DFT results

Calculations on a neutral vacancy on the Hf sublattice (VHf) (site 2 of 4) in Hf4SSe3Te4 (Pm) (24 atoms/cell) with SCAN+rVV10 (remark: doubtful: the cell, or its vacuum, may be too small for this result) yield an electronic density of states near the Fermi level (within about 0.4 eV) of 0.308 states/eV per atom.

Calculations on a neutral In-on-Sc antisite defect (InSc) in AlInSc (P-6m2) (36 atoms/cell) with revTPSS yield an electronic density of states near the Fermi level (within about 0.4 eV) of 0.446 states/eV per atom.

With HISS, we obtain for Zr substituting for Hf (ZrHf) in C5HfNbTi3 (I4mm) (1-in-5 replacement) an electronic density of states near the Fermi level (within about 0.4 eV) of 0.144 states/eV per atom.

Calculations on Bi5Sn2Sr4 (P2/m) with GGA-PBEsol yield an electronic density of states near the Fermi level (within about 0.4 eV) of 0.469 states/eV per atom.

With HSE12s, we obtain for Ba4GeP (P4/mmm) an electronic density of states near the Fermi level (within about 0.4 eV) of 0.490 states/eV per atom.

With SOGGA11, we obtain for Ni2PtS3Te3 (R3) an electronic density of states near the Fermi level (within about 0.4 eV) of 0.467 states/eV per atom.

Calculations on Sb substituting for Sn (SbSn) in NbS2Se2Sn (P-3m1) (1-in-4 replacement) with r2SCAN+D3(BJ) yield an electronic density of states near the Fermi level (within about 0.4 eV) of 0.370 states/eV per atom.

With SCAN+rVV10, we obtain for Tl substituting for Ga (TlGa) (site 1 of 3) in AgBa2Ga4Ge3 (C222) (1-in-12 replacement) an electronic density of states near the Fermi level (within about 0.4 eV) of 0.350 states/eV per atom.

Calculations on CaCuGaPd (R3m) with HISS yield an electronic density of states near the Fermi level (within about 0.4 eV) of 0.357 states/eV per atom.

Calculations on C substituting for N (CN) (site 2 of 8) in Hf2N8Ti5Zr (R3m) (C doping level: 12.5%) with HSE yield an electronic density of states near the Fermi level (within about 0.4 eV) of 0.286 states/eV per atom.

Calculations on a neutral vacancy on the Cu sublattice (VCu) in CuHf4Zn (P4/mcc) (24 atoms/cell) with HSE yield an electronic density of states near the Fermi level (within about 0.4 eV) of 0.767 states/eV per atom.

With WC, we obtain for B11 AuTi an electronic density of states near the Fermi level (within about 0.4 eV) of 0.610 states/eV per atom.

With HSE, we obtain for Zr substituting for Th (ZrTh) in Al2C3Th2 (Pnnm) (1-in-8 replacement) an electronic density of states near the Fermi level (within about 0.4 eV) of 0.075 states/eV per atom.

With HSE, we obtain for Pb substituting for Si (PbSi) (site 8 of 8) in CGe3Si4 (Pmm2) (Pb doping level: 6.25%) an electronic density of states near the Fermi level (within about 0.4 eV) of 0.060 states/eV per atom.

Calculations on As substituting for N (AsN) in Ba2CuNPd (P4/mmm) (1-in-6 replacement) with r²SCAN yield an electronic density of states near the Fermi level (within about 0.4 eV) of 0.245 states/eV per atom.

With GGA-PBEsol, we obtain for Ni2VZn3 (P4/mmm) an electronic density of states near the Fermi level (within about 0.4 eV) of 0.639 states/eV per atom.

Calculations on IrMo2Nb (Ama2) with HISS yield an electronic density of states near the Fermi level (within about 0.4 eV) of 0.697 states/eV per atom.

Calculations on Ni7PdPt8 (Fmmm) (short dopant–dopant distance) with r²SCAN yield an electronic density of states near the Fermi level (within about 0.4 eV) of 1.028 states/eV per atom, a spin polarisation of the electronic states near the Fermi level of -54.77 %, a cell spin magnetic moment of 19.56 μB, a maximum local spin moment of 1.003 μB and an E(pair) − E(isolated defects) of -0.144 eV.

With mBEEF, we obtain for Co2MnTi8W (C2/m) an electronic density of states near the Fermi level (within about 0.4 eV) of 1.197 states/eV per atom.

Calculations on Au substituting for Pt (AuPt) (next to 6 Co, 4 Pd and 2 Pt) in Co5PdPt2 (Pmm2) (1-in-8 replacement) with GGA-PBEsol yield an electronic density of states near the Fermi level (within about 0.4 eV) of 1.122 states/eV per atom, a spin polarisation of the electronic states near the Fermi level of -55.66 %, a cell spin magnetic moment of 38.57 μB and a maximum local spin moment of 1.811 μB.

Calculations on a neutral Ru-on-Al antisite defect (RuAl) (site 1 of 2) in Al4Ru5Ti (P4/mmm) (40 atoms/cell) with HSE yield an electronic density of states near the Fermi level (within about 0.4 eV) of 0.463 states/eV per atom.

With r2SCAN+rVV10, we obtain for a neutral vacancy on the Ti sublattice (VTi) (site 2 of 2) in NbO8Ti2W (Cmm2) (24 atoms/cell) an electronic density of states near the Fermi level (within about 0.4 eV) of 0.368 states/eV per atom.

Calculations on a neutral Al-on-Pt antisite defect (AlPt) in Al3Ca2Pt (P63/mmc) (36 atoms/cell) with HSE yield an electronic density of states near the Fermi level (within about 0.4 eV) of 0.267 states/eV per atom.

With HSE, we obtain for a neutral Mg vacancy (12-fold site) in MgPd4As2 (P1) (28-atom cell) an electronic density of states near the Fermi level (within about 0.4 eV) of 0.314 states/eV per atom.

Calculations on Fe substituting for Pt (Fe_Pt) (site 2 of 5) in Pd3Pt12V (P4/mmm) (Fe doping level: 4.17%) with r²SCAN (remark: doubtful) yield an electronic density of states near the Fermi level (within about 0.4 eV) of 1.139 states/eV per atom.

Calculations on Ba8Mg (I4/mmm) with GGA-PBEsol yield an electronic density of states near the Fermi level (within about 0.4 eV) of 1.418 states/eV per atom.

With vdW-DF2, we obtain for Sn substituting for Si (SnSi) in LaRhSi (P213) (1-in-8 replacement) an electronic density of states near the Fermi level (within about 0.4 eV) of 0.493 states/eV per atom.

Calculations on a neutral Mg-on-La antisite defect (MgLa) in La2MgZn (Fm-3m) (32 atoms/cell) with MS-B86bl yield an electronic density of states near the Fermi level (within about 0.4 eV) of 0.938 states/eV per atom.

With r2SCAN+rVV10, we obtain for InMg5Pt6 (Immm) an electronic density of states near the Fermi level (within about 0.4 eV) of 0.212 states/eV per atom.

Calculations on Cu2O3Sr (Cmmm) with r2SCAN+D3(BJ) yield an electronic density of states near the Fermi level (within about 0.4 eV) of 0.298 states/eV per atom.

With vdW-DF-cx, we obtain for Ga substituting for Al (next to 6 Al and 6 Zn) in Zn2Al3 (P-3m1) (1 in 21) an electronic density of states near the Fermi level (within about 0.4 eV) of 0.349 states/eV per atom.

Calculations on LaMg2Zn3 (P6/mmm) with HSE12 yield an electronic density of states near the Fermi level (within about 0.4 eV) of 0.326 states/eV per atom.